DFT results

| Compound | System | Functional | Remark | Quadrupole coupling C_Q of ¹⁷O [MHz] |
|---|---|---|---|---|
| amorphous InGaZnO4 (cooled at 270 K/ps) | O atom (bonded to 4 In; to 3 In without the defect; 3.70 Å from the defect) at an O vacancy holding one H (charge -1; as H on metal; the missing O was bonded to 1 In, 1 Ga and 2 Zn; nearest metals Zn at 1.8 Å, In at 2.0 Å, Ga at 2.2 Å, Zn at 2.3 Å and In at 3.4 Å) | HSE06 on r2SCAN geometries | such values missed their lab check; a learned potential made the glass; it may ionize in a larger cell; metals trap two of the electrons, and in HSE06 such forms are almost never as stable as charge +1; includes a lasting rearrangement of the glass | 4.39 |